Computed values

ordered Ta0.5Nb0.5Ru [P4/mmm], +1.6% biaxial strain in the (001) plane, other dimensions held by optB88-vdW -> DOS near EF (about ±0.2 eV) 0.962 states/eV per atom, average Fermi velocity 3.546 10⁵ m/s, direction-averaged in-plane stress σip (positive for tension) 8.055 GPa
Pb2NiN2 [I4/mmm], at 8 GPa by vdW-DF2 -> cell volume per atom 18 Å^3/atom
Al8Mn4Zr [I4/mmm], at 8 GPa by LAK -> DOS near EF (about ±0.4 eV) 0.450 states/eV per atom
Pt6STe5 [Cm] by PET-OMat-S (machine-learned potential) -> cell volume per atom 23 Å^3/atom
P2PbSn [R3m] by PBE+D3(BJ) -> harmonic average of the effective mass of holes over crystal directions 0.407 m_e
VMn2Sn [Ama2] by r2SCAN (remark: doubtful) -> DOS at the Fermi level 0.758 states/eV per atom, degree of spin polarisation around EF -14.59 %, largest local magnetic moment (spin contribution) 3.170 Bohr magnetons
L10 GaMn, spins ferromagnetic by TPSS -> net magnetic moment μ 1.2 Bohr magnetons per atom
PtAuPd2Zn4 [Pmmm] by PET-OMat-S (machine-learned potential) -> lowest zone-center optical phonon frequency (negative if imaginary) 70.78 cm-1